formula  space group  method  result  experiment
3R-CaSi₂  R3̄m  DFT (PBEsol)  resistivity times mean free path, ρλ (in the basal plane) 38.92 10⁻¹⁶ Ω m²; resistivity times mean free path, ρλ (along c) 34.39 10⁻¹⁶ Ω m²  -
famatinite AlGa₃As₄  -  DFT (PBEsol)  calculated smallest direct gap 0.770 eV  Ga0.75Al0.25As (alloy, F-43m): band gap 1.81 eV (film, 300 K, direct, reflectivity)
hexagonal ReB₂  -  DFT (PBE)  density of states within about 0.2 eV of the Fermi level 0.213 states/eV per atom  -
OsZr  Pm3̄m  DFT (PBEsol)  energy of formation -0.55 eV per atom  -